First-principles data

Within HSE, a two-dimensional crystal of hafnium(IV) sulfide (P63/mmc) (1 layer) is found to have an electron affinity χ of 5.77 eV.
a (0 1 0)-oriented ferroelectric sodium nitrite surface (10.8 Å film) was studied in GGA-PBEsol, where its electron affinity χ equals 4.19 eV.
a (0 1 0)-oriented lanthanum orthotantalate surface (C2/c) (17.1 Å film) was studied in PBE0@PBE, where its electron affinity χ equals 2.01 eV.
The (11-20) surface of GaAl2P2As (P3m1) (3.9 Å film) was studied in GGA-PBEsol, where its electron affinity χ equals 3.82 eV.
The (100) surface of BaTeS2 (P-421m) (3.6 Å film) was studied in GGA-PBEsol, where its electron affinity χ equals 3.71 eV.
a (11-20)-oriented CuPt-ordered Ga2PAs surface (8.0 Å film) was studied in revPBE, where its electron affinity χ equals 3.82 eV.
Within rev-vdW-DF2, a two-dimensional crystal of GeBiSbSe4 (R3m) (1 layer) (remark: doubtful) is found to have an electron affinity χ of 5.07 eV.
Within revPBE+D3(BJ), a (1 1 0)-oriented SnSiO4 surface (C2221) (15.8 Å film) is found to have an electron affinity χ of 5.81 eV.
Within LDA, a sheet of beta-GaS (P63/mmc) (2 layers) is found to have an electron affinity χ of 4.19 eV.
Within LDA, a (0001)-oriented hexagonal zinc metatitanate surface (13.8 Å film) is found to have an electron affinity χ of 3.51 eV.
a (11-20)-oriented SnSi2Ge3 surface (P3m1) (6.1 Å film, hydrogen-capped) was studied in LDA, where its electron affinity χ equals 3.13 eV.
Within LDA, a sheet of α-MgCl2 (R-3m) (2 layers) is found to have an electron affinity χ of 3.20 eV.
The neutral Se vacancy (V(Se)) (4-fold site) in a sheet of Bi2OSe2 (20-atom cell) was studied in r²SCAN (remark: doubtful), where its electron affinity χ equals 4.52 eV.
a (11-20)-oriented Mg2CdZnO4 surface (P3m1) (5.0 Å film) was studied in GGA-PBEsol, where its electron affinity χ equals 3.84 eV.
A sheet of Mo2WSe3Te3 was studied in r²SCAN (remark: doubtful), where its electron affinity χ equals 4.36 eV.
a (11-20)-oriented In2PSb surface (P3m1) (4.4 Å film) was studied in HSE, where its electron affinity χ equals 3.38 eV.